According to r2SCAN-D4/SMD//B3LYP-D4, Ge-H bond cleavage in Ge(SiH$_3$)$_3$-H, a SiGe cluster model, by aqueous HF with H$_3$O⁺ (adduct-free direct pathway, 1 M etchant as a preformed complex, 3 added explicit waters) (remark: this method missed its lab check) has a Gibbs energy of the reactant complex relative to the separated reactants (25 °C) of 32.4 kJ/mol, a Gibbs energy of the transition state relative to the separated reactants (Ge-F forms, Ge-H breaks and 3 H transfers, 25 °C) of 130.8 kJ/mol and a Gibbs energy of the product complex relative to the separated reactants (25 °C) of 29.2 kJ/mol. According to GGA-PBEsol, FE-phase ZrO$_2$ (Pca21) with [Al] = 6.25% of cation sites, compensating [V_O] = 1.56% of O sites and the dopants filling consecutive cation c-planes one by one (Zr$_{30}$Al$_2$O$_{63}$ supercell, zero stress) (remark: not checked against measurements) has a Hill bulk modulus of 195 GPa and a Hill shear modulus of 93 GPa. At the HSE06 on r2SCAN geometries level, an O atom (bonded to 2 In and 2 Zn; 3.63 Å from the defect) at an O vacancy holding one H (charge +1; as H on metal; the missing O was bonded to 1 In and 2 Zn; nearest metals Zn at 1.8 Å, In at 2.1 Å, Zn at 2.4 Å, Zn at 3.4 Å and Zn at 3.5 Å) in amorphous In-Zn oxide (In:Zn = 1:1) (remark: such values missed their lab check; a learned potential made the glass; the structure isn't a minimum in HSE06) shows a quadrupole coupling C_Q of ¹⁷O of -1.89 MHz. At the HSE06 on r2SCAN geometries level, an O atom (bonded to 3 In and 1 Ga; 2.80 Å from the defect) at an O vacancy holding one H (charge +1; as H on metal; the missing O was bonded to 2 In and 2 Ga; nearest metals Ga at 1.8 Å, Ga at 2.1 Å, In at 2.5 Å, In at 2.6 Å and In at 3.6 Å) in amorphous indium gallium zinc oxide with an atomic ratio of In:Ga:Zn = 3:2:1 (remark: such values missed their lab check; a learned potential made the glass; the sign means little, as η is near 1) shows a quadrupole coupling C_Q of ¹⁷O of -1.72 MHz. At the r²SCAN level, an O atom (bonded to 3 In and 1 Zn; 3.53 Å from the defect) at an O vacancy (charge 0; the missing O was bonded to 3 In and 1 Zn; nearest metals In at 1.6 Å, In at 2.1 Å, In at 2.4 Å, Zn at 2.7 Å and In at 3.7 Å) in amorphous indium-zinc oxide (2:1 In:Zn) (remark: not checked against measurements; a learned potential made the glass; it may ionize in a larger cell; with the core hole its sign may differ) shows an initial-state O 1s binding-energy shift (relative to its element's mean in the defect-free film) of 0.05 eV and an initial-state O 1s binding-energy shift (relative to the same atom without the defect) of -0.10 eV. At the TASK level, interstitial H near the interface of Hf0.5Zr0.5O2/SiO2 on Si(001) (0.7 Å into the amorphous SiO2 from interface 2, the first interface of SiO2 with Hf0.5Zr0.5O2, bonded to 1 O at charge +1, bonded to 1 Hf + 1 Zr at charge -1) (remark: one site in one model; one charge is only metastable; the H stays a proton, with its electrons on the stack's own atoms; the same calculation in HSE06 missed its lab check) shows a transition level above valence band of Si (+1/0) of 1.48 eV. At the rev-vdW-DF2 level, the reaction Ru(acac)2(CO)2* → Ru(CH3C(O)CHC(CH2)O)(acac)(CO)2* + H* on Ru(10-15) (acac: acetylacetonate) (remark: this method missed its lab check; the barrier may be far too high, as the path may not begin at the reactant's lowest pose) shows an activation barrier from the adsorbed reactant of 0.51 eV. According to r2SCAN+rVV10//rev-vdW-DF2, the reaction Zr(C2H4)Br3* → ZrBr3* + C2H4* on Al-terminated D023-ZrAl3(110) (remark: the same calculation in rev-vdW-DF2 missed its lab check) has an activation barrier from the adsorbed reactant of 1.02 eV. At the HSE06 on r2SCAN geometries level, an extra Ni atom in silicon-rich hydrogenated amorphous silicon nitride (SiN:H) with 13% H (charge 0, mean over cells) (remark: not checked against measurements; the glass is a bond-switching model) shows a barrier to migrate 10 Å from its lowest site of 1.90 eV. At the r2SCAN+rVV10 level, an adsorbed 5-atom Pd cluster on hydroxylated monoclinic-phase HfO$_2$($\bar{1}$11) carrying 2.3 terminal and 2.3 bridging OH per nm² (unreacted with the surface) (remark: this method missed its lab check) shows an energy of the heaped or upright form less the flat-lying form of -0.68 eV. At the optB88-vdW//rev-vdW-DF2 level, the reaction AlH3(N(CH3)3)* → AlH2(N(CH3)3)* + H* on Al-terminated Al3Ti(110) precovered with 15.0 F per nm² (surface cell area 1.4 nm²) (remark: the same calculation in rev-vdW-DF2 missed its lab check on clean surfaces' barriers; the layer has a lower arrangement that the search missed; the barrier may be far too high, as the path may not begin at the reactant's lowest pose; the surface itself rearranges; counts from the reactant's rearranged layer; the top may be too high, as its layer is in a higher form than the reactant's; may include a further rebuilding of the surface; it binds differently on the clean surface) shows an energy of the transition state less that on the clean surface, both relative to the gas of 1.22 eV. At the PBEsol ΔSCF on HSE06+D3(BJ) geometries level, an O atom (bonded to 2 Hf at 1.94 to 1.97 Å with an angle of 110°; 3.3 Å from the defect's centre; 1.3 Å into the amorphous HfO2 from the interface) at an O vacancy (charge 0; 4.2 Å into the amorphous HfO2 from the interface) in a stack of a-HfO$_2$/ML-WSe$_2$ (remark: atoms' shifts narrowly missed their lab check; one small model of the interface) shows a core-level O 1s binding-energy shift (relative to the same atom without the defect) of -0.12 eV, an initial-state part of the O 1s shift (relative to the same atom without the defect) of -0.07 eV and a final-state (screening) part of the O 1s shift (relative to the same atom without the defect) of -0.05 eV. At the r²SCAN level, a Ga atom (neighbours O at 1.83, 1.84, 1.86 and 1.91 Å; nearest metal In at 3.02 Å; 5.27 Å from the defect) at an O vacancy holding one H (charge 0; as H on metal; the missing O was bonded to 1 In and 2 Zn; nearest metals Zn at 1.5 Å, Zn at 2.2 Å, In at 2.3 Å, Ga at 3.0 Å and Zn at 3.4 Å) in a-InGaZnO$_4$ (low density, 5.53 g/cc) (remark: not checked against measurements; a learned potential made the glass; it may ionize in a larger cell; this method's Ga and In couplings were 30 to 70% too small in two measured radicals; the isotropic part lacks core polarization; this form is never the stable one in HSE06) shows an isotropic ⁶⁹Ga hyperfine coupling of 54.2 MHz, a principal ⁶⁹Ga hyperfine value (smallest in size) of 52.0 MHz, a principal ⁶⁹Ga hyperfine value (middle in size) of 52.0 MHz and a principal ⁶⁹Ga hyperfine value (largest in size) of 58.5 MHz. At the r2SCAN+rVV10 level, the reaction Si-O + H2 → Si-H + H-O of one molecule with one Si-O bond in amorphous MgSiO$_3$ network (at the TS of a bond of 1.73 Å taken as typical, attacked Si having 4 O neighbours, leaving O having 2 Si and 1 Mg neighbours at 94° and 158° from the bond) (remark: a learned potential made the glass; other bonds change too; a higher saddle may lie on the way) shows a distance from the attacked Si to the leaving O of 3.06 Å, a distance from the attacked Si to the molecule's attacking H of 1.69 Å, a distance from the molecule's attacking H to the transferred H of 0.84 Å and a distance from the leaving O to the transferred H of 1.46 Å. According to ωB97M-V/SMD//B3LYP-D4, the aqueous cleavage of the Si-C bond of Si(OH)-CH2 at a corner of the cage Si4(CH2)6, whose other corners bear H (a cluster model of SiC) by acid hydrolysis with H3O⁺ (dissociative reaction path, 1 M etchant, 3 added explicit waters) (remark: this method missed its lab check; no saddle was found, so a constrained structure stands in for it; probably too high, as the hydronium must stay beside the bond) has an electronic energy of the second transition state relative to the separated reactants (Si-O forms) of 26.6 kJ/mol. According to r2SCAN+rVV10, P21/c HfO$_2$ with 12.5% of the cations replaced by Sc and 6.25% by W (zero pressure, one Hf$_{26}$Sc$_4$W$_2$O$_{64}$ SQS) has a mean Bader charge of Sc of 2.12 e, a mean Bader charge of Hf of 2.72 e, a mean Bader charge of W of 3.13 e and a mean Bader charge of O of -1.33 e. According to HISS, S on C's site next to interstitial C in 4H-SiC (P63mc) (on the hexagonal site of C, net spin 1 μB at charge +1 and 0 μB at charge 0, in a metastable form at charge 0) (remark: such values missed their lab check) has a vertical emission energy if radiative (electron capture at charge +1) of 1.10 eV, a vertical photoionization energy (electron release from charge 0) of 2.37 eV, a vertical emission energy if radiative (hole capture at charge 0) of 1.31 eV and a vertical photoionization energy (hole release from charge +1) of 2.58 eV. According to HSE06 on r2SCAN geometries, an O atom (bonded to 3 In; 3.74 Å from the defect) at interstitial H (charge -1; as a hydroxyl; nearest metals In at 2.6 Å, In at 2.8 Å, In at 2.8 Å, In at 2.8 Å and In at 2.8 Å) in amorphous indium-zinc oxide (5:1 In:Zn) (remark: such values missed their lab check; a learned potential made the glass; it may ionize in a larger cell; metals trap two of the electrons, and in HSE06 such forms are almost never as stable as charge +1; includes a lasting rearrangement of the glass; the sign means little, as η is near 1) has a quadrupole coupling C_Q of ¹⁷O of -2.71 MHz. According to PBE0-D3(BJ)//ωB97X-D3(BJ), the gas-phase dissociative ionization e⁻ + Pt(MeCp)Me2(NH2) → Pt(MeCp)Me2 + NH2⁺ + 2 e⁻ (remark: not checked against measurements) has a thermochemical threshold energy at 0 K of 13.16 eV. According to RPBE, Mo substituting for Si at the coincidence interface of tetragonal WSi$_2$(110) with Ti-terminated TiN(111) (one solute atom per 0.71 nm², with TiN strained 1.2% and 0.4% to fit a 4:9 surface-cell match at 0.2° rotation) (remark: the same calculation in r2SCAN missed its lab check; an idealized interface, with no sites tried inside the TiN; the conductor would break within itself first) has a Rice-Wang change in the work of separation per solute atom (negative if embrittling) (solute on the TiN fracture surface) of 1.93 eV. At the HSE06+D3(BJ)//r2SCAN+rVV10 level, Cr/β-Si$_3$N$_4$(0001) (single adatom, clean surface) (remark: the same calculation in r2SCAN+rVV10 missed its lab check on metal adatoms; the adatom is metastable, as it's lower once it enters or rearranges the surface; it lies within the top layers, so is no ordinary adatom; functionals disagree on its spin; the surface is metastable, as it has a lower form) shows an adsorption energy from the free atom (negative if bound) of -3.796 eV. According to r2SCAN on HSE06 geometries, Ag on a lattice site in cubic diamond (carbon) (charge -1, spin 1, about C3v symmetry, nucleus: C with 4 C at 1.50 to 1.57 Å, 2.56 Å from the atom with the most spin, mean of 6 alike) has a net spin on the atom (in its Voronoi cell) of 0.003 electrons. According to B3LYP-D4/C-PCM, the first transition state in the aqueous cleavage of the Si-Si bond of SiH(OSiH3)(SiH3)-SiH3 (a cluster model of silicon's native oxide) by water (helped by NH3) (3 further explicit waters, etchant at 1 mol/L, associative path; at this point: Si-O forms and H transfer) has a Si-Si distance (bond to the leaving group) of 2.343 Å, a magnitude of the imaginary frequency of 770 cm-1, a Si-O distance (forming bond) of 2.466 Å and an angle between the forming bond and the bond to the leaving group of 78 degrees. At the r2SCAN ΔSCF on r2SCAN+rVV10 geometries level, a surface Rh atom (bonded to 9 Rh, and to Cl of the adsorbate; level with the adsorbate-free surface's top heavy atom; one of 5 alike) beside the adsorbed product of the step MoOCl4 → MoOCl3* + Cl* on clean Rh(111) (adsorbed at an areal density of 1.01/nm²) (remark: its lab check passed, but had no case like this; the product may have lower forms) shows a core-level Rh 3d5/2 binding energy (from the Fermi level, calibrated to one measured line) of 306.88 eV, a core-level Rh 3d5/2 binding-energy shift (relative to the substrate's own line) of -0.34 eV, an initial-state part of the Rh 3d5/2 shift (relative to the substrate's own line) of -0.40 eV and a final-state (screening) part of the Rh 3d5/2 shift (relative to the substrate's own line) of 0.06 eV. According to HSE, an N dangling bond (backed by two Si and one Al) with Se in place of the N near the interface of Si3N4 on the polar faces of Al0.25Ga0.75N (1.1 Å into the amorphous Si3N4 from interface 1, the metal face, (0001), of Al0.25Ga0.75N against Si3N4) (remark: one site in one model) has a net spin moment (charge state +1) of 1 μB, a length of the Se atom's shortest bond, to Si (charge state +1) of 2.286 Å, an intrinsic atomic orbital (IAO) charge of the Se atom (charge state +1) of -0.17 e and a largest Hirshfeld spin of one atom, on N (charge state +1) of 0.43 μB. According to r2SCAN+rVV10, a C atom (in CH3; bonded to 3 H, and to Al of the surface) of reacted InMe3 (split into C2H6In (on O) and CH3 (on Al)) on bare a-Al$_2$O$_3$ surface (adsorbed at an areal density of 0.90/nm²) (remark: one small patch, and a learned potential made the glass; other products may be lower) has a bond length C-H of 1.10 Å, a bond length C-Al (to the surface) of 1.97 Å and a height above the adsorbate-free surface's top heavy atom of 1.6 Å. At the TASK on r2SCAN geometries level, Zn$_2$SnO$_4$ (P$_{4122}$) with Al/(Al+Zn) = 3.12% (7.7×10²⁰ cm⁻³) (neutral dopants periodically arranged on sites with 6-fold oxygen coordination, undoped lattice constants from r2SCAN, SOC omitted) (remark: the same calculation in HSE06 missed its lab check) shows a theoretical change in the band gap (undoped host with as many electrons in jellium) of -0.028 eV, a rise of the absorption edge (undoped host with as many electrons in jellium) of 0.858 eV, an optical effective mass (undoped host with as many electrons in jellium) of 0.414 m_e and a unscreened plasma energy (undoped host with as many electrons in jellium) of 1.60 eV. According to HSE06 ΔSCF on r2SCAN+rVV10 geometries, a surface O atom (bonded to H and Si, and to Sr of the adsorbate; 0.1 Å above the adsorbate-free surface's top heavy atom) beside intact adsorbed Sr(C5Me5)2 on OH-terminated α-cristobalite SiO$_2$(101) bearing 4.9 single Si–OH groups per square nanometer (adsorbed at an areal density of 0.61/nm²) (remark: its lab check passed, but had no case like this; at best metastable, as a reacted form is lower) has a core-level O 1s binding energy (from the vacuum level of the adsorbate-free surface, calibrated to one measured line) of 538.57 eV and a core-level O 1s binding-energy shift (relative to the substrate's own line) of 0.62 eV. According to GGA-PBEsol, the band of the C-H stretch of CH3 bonded to three Mo (the 3rd highest in wavenumber of 3 such; one mode per cell) at the reacting site after the step InMe3 → InMe2* + Me* on bare Mo(110) (1.1 nm² cell) (remark: not checked against measurements; the product may have lower forms) has an infrared intensity (per cell, field normal to the surface) of 1.4 km/mol. At the rev-vdW-DF2 level, the band of the wag of H bonded to two B (mixed with the motion of the slab's own bonds; Si-B stretch of BH bonded to B and Si; the lower in wavenumber of 2 such; one mode per cell) at the reacting site after the step Si-H* + B2H6 → Si-B2H5* + H2 on dimerized Si(100) slab (2×1 reconstruction, one terminal H per dimer atom) (cell area 1.2 nm²) (remark: not checked against measurements; the product may have lower forms) shows an infrared intensity (per cell, field normal to the surface) of 2.5 km/mol. According to r²SCAN, an O atom (neighbours Ga at 1.84 Å (which has 4 O), Ga at 1.88 Å (5 O), Ga at 1.93 Å (5 O)) in amorphous indium gallium zinc oxide with an atomic ratio of In:Ga:Zn = 1:4:1 (pristine structure from quench run 8) (remark: not checked against measurements; a learned potential made the glass) has an initial-state O 1s binding-energy shift (relative to its element's mean in the defect-free film) of -0.03 eV. At the rev-vdW-DF2 on r2SCAN+rVV10 geometries level, one Ar atom in amorphous Y$_2$O$_3$ network (most favorable site in one cell, center to nearest glass atom 1.84 Å before insertion, shortest contact after insertion 2.61 Å for Ar–O) (remark: not checked against measurements; a learned potential made the glass; bonds of the glass change) shows a solution energy (from the free gas, negative if bound) of 1.20 eV.